{"compound": "Cl adsorbed on clean ZrN(100), coverage 7.2 nm⁻²", "system": "removal of one surface atom as ZrCl4(g), 0.84 nm² surface cell", "method": "RPBE//r²SCAN+rVV10", "remark": "not checked against measurements; an upper bound", "energy cost of removal at the easiest site found, with any ligands abstracted from the surface [eV]": 1.86}
{"compound": "initially bare Mo(100), after adsorbing 15.2 Br per nm²", "system": "removal of one surface atom as MoBr5(g), 0.79 nm² cell", "method": "rev-vdW-DF2//r²SCAN+rVV10", "remark": "not checked against measurements; a rebuilt layer, which a real surface needn't reach; an upper bound; r2SCAN+rVV10's magnetism here may be an artefact", "energy cost of removal at the easiest site found, with any ligands abstracted from the surface [eV]": 1.50}